Simulation summary

At the DFT (PBEsol) level, a neutral Al vacancy (Vac_Al) in tetragonal AlCoV2 (space group I4/mmm) (32-atom cell) shows a mean radial shift ⟨Δr⟩ of the defect's first neighbours (negative if inward) of -0.100 angstrom and a displacement d_max of the most displaced host atom of 0.186 angstrom.
At the r2SCAN meta-GGA level, a neutral Al vacancy (V_Al) (site 5 of 7) in rhombohedral Al7P3As4 (space group R3m) (42-atom cell) shows a mean radial shift ⟨Δr⟩ of the defect's first neighbours (negative if inward) of -0.096 angstrom and a displacement d_max of the most displaced host atom of 0.185 angstrom.
At the DFT (PBEsol) level, a neutral S vacancy (site 2 of 2) in Sn3PS4F3 (space group R3) (33-atom cell) shows a mean radial shift ⟨Δr⟩ of the defect's first neighbours (negative if inward) of 0.037 angstrom and a displacement d_max of the most displaced host atom of 1.240 angstrom.
According to DFT (PBEsol), a neutral Al antisite on the Ni site (Al_Ni) (site 2 of 5) in tetragonal AlGaNi14 (space group P4/mmm) (32-atom cell) has a mean radial shift ⟨Δr⟩ of the defect's first neighbours (negative if inward) of 0.019 angstrom and a displacement d_max of the most displaced host atom of 0.020 angstrom.